Calculated properties

| compound | symmetry | method | heat of formation [eV per atom] |
|---|---|---|---|
| trigonal PdCoSb2 | P-3m1, No. 164 | DFT-r2SCAN | -0.22 |